First-principles data

## ZrO2 with the monoclinic P21/c structure, Gd acceptors on 18.8% of the cation sublattice, O-site vacancies (4.69%) providing charge compensation, stress-free, one quasi-random Zr26Gd6O61 cell
DFT-LDA results
remark: not checked against measurements
shortest pseudocubic lattice parameter: 5.168 angstrom
intermediate edge length of the pseudocubic cell: 5.196 angstrom
longest pseudocubic lattice constant: 5.291 angstrom

## t-phase Hf0.5Zr0.5O2 (P42/nmc) with 6.25% Al (cation-site basis) and 1.56% compensating O vacancies (O-site basis), clamped to the polar phase's (001) plane at -1% biaxial strain, in its own lowest orientation, one quasi-random Hf15Zr15Al2O63 cell
DFT (PBEsol) results
remark: the same calculation in r2SCAN+rVV10 missed its lab check
relative energy with respect to the ferroelectric Pca2_1 film: 14.7 meV per formula unit